Simulation summary

r²SCAN ΔSCF on HSE06 geometries run on HfO2-on-SiO2 dielectric stack on the (110) surface of silicon, O atom (bonded to 3 Hf at 2.00 to 2.20 Å; 2.7 Å from the defect's centre; 4.8 Å into the amorphous HfO2 from the SiO2/HfO2 interface nearest the channel's lower face) at interstitial H (charge -1; 3.7 Å into the amorphous HfO2 from the SiO2/HfO2 interface nearest the channel's lower face) in a stack (remark: atoms' shifts narrowly missed their lab check; one small model of the interface; includes a wider rearrangement of the stack) finished: core-level O 1s binding-energy shift (relative to the same atom without the defect) = -0.14 eV
r2SCAN meta-GGA run on transport of a substitutional Pd atom with an accompanying vacancy on the Ni sublattice along the Σ3 (112)[1-10] symmetric tilt grain boundary of CsCl-prototype NiAl (remark: not checked against measurements; a path might leave an antisite behind; a lower path may exist) finished: migration barrier (along [11-1]) = 2.73 eV, migration barrier in the easiest direction minus the bulk's = -0.19 eV, migration barrier in the easiest direction minus the bulk's, plus the segregation energy = -0.47 eV
HSE06 ΔSCF on r²SCAN+rVV10 geometries run on clean (0001) face of Al2O3 in the alpha phase, Cl atom (bonded to Ta, and to Al of the surface; one of 3 alike) of intact adsorbed TaCl5, adsorbate coverage of 0.73 per nm² (remark: not checked against measurements) finished: core-level Cl 2p3/2 binding-energy shift (relative to Cl bonded to Ta in gaseous TaCl5, a mean over 5 such atoms) = -1.21 eV
r²SCAN+rVV10 run on SiF4/GaAs(110), clean surface, molecular adsorbate, areal density 0.74 nm⁻² (remark: this method missed its lab check) finished: adsorption energy (negative if bound) = -0.39 eV
TASK run on Cu interstitial defect near the interface between SiO2 and the underlying Si3N4, 0.5 Å into the amorphous SiO2 from interface 2, bonded to 2 N + 2 O at charge +2, bonded to 1 N + 1 O + 2 Si at charge -1 (remark: one site in one model; one charge is only metastable; its depth differs with its charge; the same calculation in HSE06 missed its lab check) finished: transition level above valence band of amorphous Si3N4 (+2/+1) = -0.69 eV
r2SCAN meta-GGA run on Pd at the Σ19 symmetric tilt grain boundary of bcc Mo with boundary plane (116) and tilt axis [1-10], lowest-energy interstitial site, one solute atom per 0.61 nm² (remark: this method missed its lab check) finished: segregation energy from a substitutional site in bulk Mo (negative if bound) = -1.42 eV
r²SCAN+rVV10 run on MFM capacitor at 0 V (ferroelectric: Pca21 Hf0.5Zr0.5O2 (111), both electrodes: Rh (111)), 6 cation planes thick, ordered alloy, fcc Rh strained to fit the film, abrupt single-domain model, polarization counted from cubic fluorite, polarized from bottom to top, with one O vacancy just above cation plane 4 from the bottom (by its place in the cubic fluorite), on a site that is threefold in the bulk, one per 45 Å², neutral cell, planes counted from the interface that the polarization points away from (remark: not checked against measurements; the defect may be spread over several sites) finished: mean cation Bader charge in cation plane 1 = 2.57 e, mean cation Bader charge in cation plane 2 = 2.68 e, mean cation Bader charge in cation plane 3 = 2.68 e, mean cation Bader charge in cation plane 4 = 2.67 e, mean cation Bader charge in cation plane 5 = 2.67 e, mean cation Bader charge in cation plane 6 = 2.51 e
HSE06 hybrid DFT run on rutile germanium dioxide, Nb on the Ge site, spin-polarized, total moment 0 μB at charge state +1 and 1 μB at charge state 0 (remark: such values missed their lab check) finished: emission width at 0 K (hole capture at charge 0) = 0.58 eV
rev-vdW-DF2 run on one B atom replacing an Ni atom in the topmost plane of the spin-polarized, ferromagnetic Ni(111) surface finished: height of B above the clean surface's top atoms = -0.45 Å, displacement of B from the lattice site = 0.54 Å, distance from B to the nearest Ni = 2.03 Å, Bader charge of B = -0.13 e, change in the slab's magnetic moment = -2.0 μB, largest displacement of a host atom = 0.13 Å
r²SCAN+rVV10 run on a shorted capacitor of polar (Pca21) Hf0.5Zr0.5O2 (111) between Ir(111) electrodes, 6 cation planes thick, ordered alloy, fcc Ir strained to fit the film, abrupt single-domain model, polarization counted from cubic fluorite, with 1/2 O added for each outermost cation at its top interface, polarized toward the top interface, at the interface that the polarization points toward (remark: not checked against measurements) finished: distance from the film's outermost cations to the electrode's first plane = 3.04 Å, buckling of the electrode's first plane = 0.17 Å, Bader charge of the nearer half of the electrode = 2.45 e/nm², mean Bader charge of the film's outermost O = -1.19 e, greatest height of the film's O beyond its outermost cations = 1.50 Å
DD-r²SCAN run on beta-silicon nitride, vacancy–Ti complex (V_N–Ti_Si), 3-fold Si-coordinated N site, mean distance 1.73 Å, total magnetic moment 0 μB for q = +3 and 1 μB for q = +2, metastable configuration for q = +3 (remark: one charge is never the lowest (negative U); such values missed their lab check) finished: vertical emission energy if radiative (electron capture at charge +3) = 5.18 eV, vertical photoionization energy (hole release from charge +3) = 1.77 eV
r²SCAN with HSE06 band edges run on Zn7MgSe8 [F-43m, cubic], Gd on the Mg site, chemically ordered alloy (remark: this method missed its lab check) finished: highest stable charge = 1 e, lowest stable charge = 0.00 e
rev-vdW-DF2 run on CH3 on Ir(211) in the presence of 8.2 nm⁻² of preadsorbed CH3, slab area 1.09 × 10⁻¹⁴ cm² per cell (remark: this method missed its lab check on clean surfaces) finished: adsorption energy (negative if bound) = -1.46 eV, change in adsorption energy from the clean surface (positive if weaker) = 1.25 eV
G0W0@ωB97X-D3(BJ)//ωB97X-D3(BJ) run on gaseous Al(nPr)Cl2, name: dichloro(propyl)aluminium (remark: not checked against measurements) finished: binding energy of occupied level 8 (counted from the highest, with levels of like energy grouped) = 13.3 eV, binding energy of occupied level 9 (counted from the highest, with levels of like energy grouped) = 13.6 eV, binding energy of occupied level 10 (counted from the highest, with levels of like energy grouped) = 14.4 eV, binding energy of occupied level 11 (counted from the highest, with levels of like energy grouped) = 14.9 eV, binding energy of occupied level 12 (counted from the highest, with levels of like energy grouped) = 15.8 eV, binding energy of occupied level 13 (counted from the highest, with levels of like energy grouped) = 16.3 eV
PBEsol on rescaled r²SCAN geometries run on Al (aluminum) [Fm-3m, cubic], complex of substitutional Cu_Al with off-centre S_Al, 4.34 Å pair in a 108-site cell, parent sites 3.99 Å apart, no host atom common to both first shells, S–Al coordination number 3 (remark: the same calculation in r2SCAN missed its lab check on indium's pairs in Cu and Ag; may include binding to the vacancy beside S; may not be converged with the k-mesh) finished: binding energy (positive if they attract) = 0.002 eV
RPBE ΔSCF on r²SCAN+rVV10 geometries run on pristine Rh(111), Ta atom (in Cl4Ta; bonded to 4 Cl, and to 3 Rh of the surface) of the adsorbed product of the step TaCl5 → TaCl4* + Cl*, adsorbate coverage of 1.01 per nm² (remark: not checked against measurements; the product may have lower forms; less sure for a transition metal in a compound) finished: core-level Ta 4f7/2 binding-energy shift (relative to Ta bonded to 5 Cl in gaseous TaCl5, after adding the adsorbate-free surface's work function) = -4.20 eV
rev-vdW-DF2 run on reaction Ru(Me-amd)2(CO)2* → Ru(Me-amd)2(CO)* + CO* on Ru(0001) precovered with 4.4 C2H5 per nm², 1.59 nm² cell, Me-amd: N,N'-dimethylacetamidinate (remark: this method missed its lab check on clean surfaces' barriers; the layer rearranges into a higher form than its reference, and a lower one may exist; the barrier may be too high, as the path starts above the reactants' lowest state; the search may have missed a lower arrangement of the layer) finished: activation barrier from the adsorbed reactant = 0.63 eV
r²SCAN with half a core hole run on non-crystalline In-Zn oxide of metal composition In:Zn = 5:1, O atom (of a hydroxyl; neighbours In at 2.20 Å (which has 6 O), In at 2.23 Å (6 O), In at 2.29 Å (6 O); H at 0.995 Å; 1.0 Å from the defect) at interstitial H (charge +1; as a hydroxyl; nearest metals In at 2.6 Å, In at 2.7 Å, In at 2.7 Å, In at 2.8 Å and In at 3.0 Å) (remark: such values missed their lab check; a learned potential made the glass) finished: shift of the onset of the O K-edge absorption (relative to the same atom without the defect) = 2.25 eV, shift of the centroid of the O K-edge absorption (relative to the same atom without the defect) = 1.60 eV
one-shot HSE06 on r²SCAN+rVV10 orbitals and geometries run on substrate-free ZrO2 film 6 cation layers thick, cut parallel to the (101) plane of the tetragonal P42/nmc crystal, 1×2 surface cell of 91 Å² with 1 Si on Zr sites in the outermost cation layer, unterminated, Miller indices referred to a 3.6 × 3.6 × 5.2 Å cell (remark: not checked against measurements) finished: solution energy (taking up α-cristobalite and giving off monoclinic ZrO2) = 0.749 eV per Si
r²SCAN+rVV10 run on SiH3(NMe2) adsorbed on 4H-SiC(000-1), with one H on each top C atom, molecular adsorbate, areal density 1.02 nm⁻² (remark: not checked against measurements) finished: adsorption energy (negative if bound) = -0.39 eV
r2SCAN meta-GGA run on baddeleyite (zirconia), Ge–Cl complex (Ge_Zr–Cl_O), net charge -1, at the O lattice position having 3 Zr atoms 2.05 to 2.16 Å away finished: Bader charge of O (mean over 2 atoms 2.3 Å from the defect's centre) = -1.29 e, Bader charge of O (one atom 2.5 Å from the defect's centre) = -1.31 e, Bader charge of O (one atom 2.6 Å from the defect's centre) = -1.32 e, Bader charge of O (one atom 3.0 Å from the defect's centre) = -1.33 e, Bader charge of Zr (one atom 3.1 Å from the defect's centre) = 2.62 e, Bader charge of Zr (one atom 3.2 Å from the defect's centre) = 2.65 e
HSE06 hybrid DFT run on zincblende gallium phosphide [F-43m, cubic], Se on the P site (remark: a less sure level; may be too deep; this method missed its lab check) finished: transition level above valence band (+1/0) = 2.20 eV, transition level below conduction band (+1/0) = 0.06 eV; vs observed: GaP (F-43m): defect level below the conduction band = 0.105 eV (for Se, donor); GaP (zincblende, F-43m): defect level below the conduction band = 0.102 eV (for Se, donor, P site)
LAK on r²SCAN geometries run on wurtzite CdSe (P63mc) with I on 6.25% of the Se sites (1.1×10²¹ cm⁻³), periodic array of neutral dopants, at the undoped r2SCAN+rVV10 lattice, no spin-orbit coupling (remark: the same calculation in HSE06 missed its lab check) finished: theoretical change in the band gap on doping (between the host-like band edges) = 0.001 eV
transition-state theory on HSE06-D3(BJ)//r²SCAN+rVV10 run on α-quartz SiO2 (10-10) slab, vicinal silanol coverage 7.6 nm⁻², etch step (*O)2Si(OH)2 + H2O(g) → (*O)Si(OH)3 + *OH (H2O breaking the Si-O back bond; once the site has reacted with 1 H2O), simulation box with 1.31 nm² in-plane area (remark: r2SCAN+rVV10 missed its lab check on barriers; a higher saddle may lie on the way) finished: log10 of the rate of crossing the barrier in s⁻¹ (from the gas at 1 Torr, per free site, 25 °C) = -18.6, log10 of the rate of crossing the barrier in s⁻¹ (from the gas at 1 Torr, per free site, 250 °C) = -10.0, log10 of the rate of crossing the barrier in s⁻¹ (from the gas at 1 Torr, per free site, 600 °C) = -5.3, log10 of the rate constant of crossing the barrier in s⁻¹ (from the adsorbed state, 25 °C) = -17.6, log10 of the rate constant of crossing the barrier in s⁻¹ (from the adsorbed state, 250 °C) = -4.8, log10 of the rate constant of crossing the barrier in s⁻¹ (from the adsorbed state, 600 °C) = 1.9
r2SCAN meta-GGA run on amorphous In-Zn oxide (In:Zn = 1:2), In atom (neighbours O at 2.04, 2.09, 2.14, 2.23 and 2.26 Å; nearest metal Zn at 3.03 Å; 3.67 Å from the defect) at an O vacancy with one H 2.4 Å away (charge 0; as H on metal; the missing O was bonded to 2 In and 1 Zn; the metals nearest to the vacant site are In at 1.8 Å, Zn at 1.8 Å, In at 2.4 Å, In at 3.1 Å and Zn at 3.7 Å) (remark: not checked against measurements; a learned potential made the glass; this method's Ga and In couplings were 30 to 70% too small in two measured radicals; the isotropic part lacks core polarization; this form is never the stable one in HSE06) finished: isotropic ¹¹⁵In hyperfine coupling = 29.6 MHz, principal ¹¹⁵In hyperfine value (smallest in size) = 27.9 MHz, principal ¹¹⁵In hyperfine value (middle in size) = 28.6 MHz, principal ¹¹⁵In hyperfine value (largest in size) = 32.2 MHz
RPBE//rev-vdW-DF2 run on the reaction SiHCl3* → SiCl3* + H* on Si-terminated CoSi2(111) precovered with 1.8 PF3 per nm², 1.12 nm² cell (remark: DFT didn't follow the whole path) finished: energy of the transition state relative to the gas-phase reactant = 1.05 eV, energy of the transition state less that on the clean surface, both relative to the gas = 0.11 eV
rev-vdW-DF2 with spin-orbit coupling run on 6-layer AbACaCAbABcBCaCAbA MoS2, atomic planes listed from the bottom, A/B/C for anions and a/b/c for cations (remark: not checked against measurements) finished: valence band maximum relative to the vacuum above (at Γ) = -5.618 eV, share of the valence band maximum on layer 1 from the bottom = 0.00 %, share of the valence band maximum on layer 2 from the bottom = 1 %, share of the valence band maximum on layer 3 from the bottom = 7 %, share of the valence band maximum on layer 4 from the bottom = 28 %, share of the valence band maximum on layer 5 from the bottom = 46 %
HSE06 ΔSCF on r²SCAN geometries run on wurtzite aluminum nitride, Ge–Ga complex (Ge_Al–Ga_Al), charge -1, atom: Ge with 3 N at 2.01 to 2.02 Å, part of the defect (remark: such values missed their lab check) finished: core-level Ge 2p binding-energy shift (relative to Ge on Al's site at charge +1) = -2.60 eV
r2SCAN meta-GGA run on wurtzite gallium nitride, N–Al complex (N_i–Al_Ga), charge +3, C3v symmetry, local vibrational mode: the 4th highest of 6, shared by the defect's Al and N, in a phonon gap finished: share of the mode's kinetic energy (on the defect's Al) = 0.43, share of the mode's kinetic energy (on an N 2.18 Å from the defect's Al) = 0.20, share of the mode's kinetic energy (on an N 1.12 Å from the defect's N) = 0.11, share of the mode's kinetic energy (on the defect's N) = 0.10, angle of the motion from the c axis (for the defect's Al) = 0 degrees
LC-ωPBE-D3(BJ)/SMD//B3LYP-D4 with no outer waters run on the aqueous conversion of [Cu(C5H7O2)2(H2O)2] (octahedral, doublet, ligand bound by 4 carbonyl O) to [Cu(C5H7O2)2(H2O)] (square pyramidal, doublet, ligand bound by 4 carbonyl O), balanced by liquid water; ligand, in any protonation state: acetylacetonate (remark: not checked against measurements) finished: standard Gibbs energy change at 25 °C = -11.0 kJ/mol
DFT (PBEsol) run on Ti-doped polar orthorhombic HfO2 (Pca2₁) with Ti on 12.5% of cation sites, (001) film with εxx = εyy = -2% in the film plane, one Hf28Ti4O64 SQS supercell, homogeneous reversal via space group Pbcm, O atoms traversing the cation planes (remark: not checked against measurements) finished: switching barrier = 119.3 meV per formula unit, energy of the reversed state relative to the start, with the dopants left in place = 0.0 meV per formula unit, spontaneous polarization (half the charge switched along c) = 66.0 μC/cm²
r²SCAN+rVV10 run on complex of added H and an O dangling bond (two Hf nearest neighbors) in the vicinity of the a-HfO2/single-layer MoS2 interface, 1.4 Å deep in a-HfO2, measured from interface 2 (remark: one site in one model; this method missed its lab check) finished: O-H bond length (charge state 0) = 0.965 Å, harmonic O-H stretch wavenumber (charge state 0) = 3764 cm-1, anharmonic O-H stretch wavenumber (charge state 0) = 3587 cm-1, harmonic O-D stretch wavenumber (charge state 0) = 2740 cm-1, anharmonic O-D stretch wavenumber (charge state 0) = 2646 cm-1